{"compound": "reaction Ir(C2H4)2Cp(g) + 5/2 H2(g) → Ir(s) + 9/2 C2H4(g)", "method": "ωB97M(2) with measured sublimation enthalpies", "remark": "the same calculation in ωB97M-V missed its lab check", "enthalpy change of the reaction at 298 K [eV]": 0.86}
{"compound": "near-interfacial H_i defect in an a-Al2O3/a-InGaZnO4 stack", "system": "5.2 Å from interface 2 in a-Al2O3, bonded to 1 O for q = +1 and to 3 Al for q = -1, E_F at the VBM of a-InGaZnO4, relative to H2 molecules", "method": "r²SCAN", "remark": "one site in one model; its depth differs with its charge; not checked against measurements", "E^f (q = -1) [eV]": 3.74}
{"compound": "few-layer GaSe (3 layers, stacking order AbbA-BccB-CaaC)", "system": "registry given bottom first, anions in caps", "method": "optB86b-vdW", "remark": "not checked against measurements", "valence-band maximum (VBM) vs. vacuum above the slab [eV]": -5.504, "energy of the conduction band bottom with the top-side vacuum level set to zero [eV]": -4.270}
{"compound": "H2 on (2×1) Si0.5Ge0.5(100) with the dimer dangling bonds saturated by hydrogen, one H per dimer atom", "system": "adsorbed as the whole molecule, 0.82 per square nanometre", "method": "r2SCAN+rVV10", "remark": "has an imaginary mode, so may not be a minimum; one random arrangement of the alloy", "smallest interatomic distance between non-bonded adsorbate H and surface Ge atoms [Å]": 3.23, "maximum change in H–H bond length upon adsorption [Å]": 0.003}